gas-phase dissociative electron attachment e⁻ + HfCpCl2 → HfCpCl + Cl⁻ / r²SCAN-D4//ωB97X-D3(BJ) (remark: not checked against measurements; a ground state's spin is unsure) / 0 K thermochemical threshold energy 1.80 eV